Simulation summary

[LDA] Li3Cl2Br (P3m1), substitutional S on the Br site (site 2 of 2), substituted fraction x = 1/8 (remark: doubtful: it includes the strain energy of another functional's geometry): ΔE_sub = 3.10 eV
[PBEsol] InScN2 (P4/mmm), substitutional Ti on the Sc site, substituted fraction x = 1/8: ΔE_sub = 1.22 eV
[r²SCAN+D3(BJ)] HfNbS4 (P-3m1), substitutional Ta on the Hf site, substituted fraction x = 1/4: ΔE_sub = 1.97 eV
[PET-OMat-S (machine-learned potential)] SnGeSi (P3m1), substitutional P on the Si site (site 2 of 4), substituted fraction x = 1/12: ΔE_sub = 0.22 eV
[PET-OMAD-S (machine-learned potential)] HfPtSe4 (P-3m1), substitutional La on the Pt site, substituted fraction x = 1/4 (remark: doubtful: it includes the strain energy of another functional's geometry): ΔE_sub = -1.61 eV
[PBEsol] InTe (I4/mcm), substitutional Ga on the In site (10-fold site), substituted fraction x = 1/16 (remark: doubtful): ΔE_sub = 0.33 eV
[r2SCAN] YGe3 (C2/c), substitutional Zr on the Y site, substituted fraction x = 1/8: ΔE_sub = 0.48 eV
[PBE] Ga3PAsSb (P3m1), Te substituting for Sb, 1 in 4 (remark: doubtful: it includes the strain energy of another functional's geometry): ΔE_sub = 0.11 eV
[MACE-MPA-0 (machine-learned potential)] InGaAl4N6 (Cm), substitutional C on the N site (site 1 of 6), substituted fraction x = 1/24: ΔE_sub = 3.44 eV
[PET-OMAD-S (machine-learned potential)] rock salt ScN (Fm-3m), substitutional Zr on the Sc site, substituted fraction x = 1/16: ΔE_sub = -0.30 eV
[SevenNet-0 (machine-learned potential)] Heusler LuCu2In (Fm-3m), substitutional Al on the In site, substituted fraction x = 1/8: ΔE_sub = -0.34 eV
[PET-OMat-S (machine-learned potential)] ScAlO3 (R32), substitutional In on the Al site, substituted fraction x = 1/8: ΔE_sub = 3.76 eV
[r2SCAN] K4HgP2 (R-3m), substitutional Ba on the K site (10-fold site), substituted fraction x = 1/16 (remark: doubtful): ΔE_sub = -0.39 eV
[PET-OMAD-S (machine-learned potential)] zinc blende GaN, substitutional Ge on the Ga site, substituted fraction x = 1/16: ΔE_sub = 0.59 eV
[r²SCAN+rVV10] SnSi4C5 (R3m), substitutional Bi on the Si site (site 3 of 4), substituted fraction x = 1/16 (remark: doubtful: it includes the strain energy of another functional's geometry): ΔE_sub = 5.75 eV
[r²SCAN+SOC] 1T-PtSe2, substitutional Te on the Se site, substituted fraction x = 1/18 (remark: doubtful: it includes the strain energy of another functional's geometry): ΔE_sub = 0.14 eV
[r²SCAN+rVV10] GaAl2P3 (C222), substitutional Sn on the Al site (site 1 of 3), substituted fraction x = 1/8 (remark: doubtful: it includes the strain energy of another functional's geometry): ΔE_sub = 2.42 eV
[SCAN] SnBiSbSe4, Cd substituting for Bi in a sheet, 1 in 4 (remark: doubtful: it includes the strain energy of another functional's geometry): ΔE_sub = -0.08 eV
[LDA] PbSnF4 (C222_1), substitutional Al on the Sn site, substituted fraction x = 1/4 (remark: doubtful: it includes the strain energy of another functional's geometry): ΔE_sub = -2.28 eV
[PBEsol] TiNiSi2 (Pmmm), V substituting for Ti, 1 in 8: ΔE_sub = 0.68 eV
[r2SCAN] SnSi2Ge3 (P3m1), substitutional Bi on the Sn site, substituted fraction x = 1/4 (remark: doubtful: it includes the strain energy of another functional's geometry): ΔE_sub = 1.12 eV
[r2SCAN] 4H-SiC, substitutional Al on the Si site (site 1 of 2), substituted fraction x = 1/16: ΔE_sub = 1.69 eV
[PBEsol] ScOs2 (P6_3/mmc), substitutional Hf on the Sc site, substituted fraction x = 1/12: ΔE_sub = -0.03 eV
[revPBE] AlVC2 (R3m), Pb substituting for Al, 1 in 7 (remark: doubtful: it includes the strain energy of another functional's geometry): ΔE_sub = 3.39 eV